Calculated properties

crystal  symmetry  case  functional  remark  result
WMo  Cmmm  (010) surface, 9.0 Å film  DFT (PBE)  -  work function Φ 4.72 eV
Si2GeSn  R3m  -  DFT (PBE)  -  a-axis lattice constant 4.111 Å; c 20.33 Å
orthorhombic V-Pt-Ni compound VPtNi  Imm2, No. 44  (110) slab, 4.3-Å-thick slab  DFT (PBE)  -  average DOS within approximately ±0.2 eV of the Fermi level 0.875 states/eV per atom
L10 AuCu  P4/mmm  Ag substituting for Cu, 6.25% Ag  DFT (PBEsol)  -  a-axis lattice constant 2.822 Å; c 3.599 Å; avg. dopant–NN distance (12 neighbors) 2.773 Å; relative change in volume per atom 1.265 %
tetragonal ordered W<sub>0.5</sub>Mo<sub>0.5</sub>O<sub>3</sub>  P4mm, No. 99  neutral O vacancy defect (Vac<sub>O</sub>) (next to 1 Mo), 32 atoms per supercell  DFT (PBE)  -  calculated largest energy gap near the Fermi level 0.376 eV; calculated energy gap between occupied and unoccupied states 0.000 eV
monoclinic ordered In<sub>0.5</sub>Ga<sub>0.5</sub>S<sub>0.5</sub>Se<sub>0.5</sub>  Pm, No. 6  -  PBE+rVV10L  doubtful: it includes the strain energy of another functional's geometry  enthalpy of formation -0.55 eV/atom
orthorhombic Ba<sub>7</sub>Ga<sub>4</sub>As<sub>9</sub> (barium gallium arsenide)  Pmmn, No. 59  neutral Ba vacancy defect (Vac<sub>Ba</sub>) (7-fold site), 40 atoms per supercell  AM05  -  average DOS within approximately ±0.4 eV of the Fermi level 0.255 states/eV per atom
tetragonal ordered Cs<sub>0.5</sub>K<sub>0.5</sub>F  P4/mmm, No. 123  -  DFT (PBEsol)  -  Γ-point frequency of the computational cell's topmost phonon branch 202.0 1/cm
hexagonal HfC (hafnium carbide)  P6<sub>3</sub>/mmc, No. 194  -  SCAN  -  calculated electronic band gap 0.00 eV
InGaN2  I-42d  (110) surface, 6.8 Å film  DFT-LDA  -  E<sub>vac</sub> − E<sub>CBM</sub> 4.97 eV
rhombohedral GeTe  -  Ge-site Sb (Sb<sub>Ge</sub>), site fraction 1/16  DFT (r2SCAN)  doubtful  energy of substitution 0.53 eV
In  I4/mmm  -  DFT-LDA  -  average DOS within approximately ±0.4 eV of the Fermi level 0.442 states/eV per atom